DFT results

* cubic Li₂MgC (Fm3̄m, No. 225): r²SCAN+rVV10 theoretical density 2.11 g/cm³, ΔE vs. competing phases 625 meV atom⁻¹, cohesive energy per atom 2.65 eV per atom, N(EF) 0.01 per eV per atom
* In2ZrCl6 (Fm-3m): GGA-PBE theoretical density 3.29 g/cm³, ΔE vs. competing phases 11 meV atom⁻¹, cohesive energy per atom 3.61 eV per atom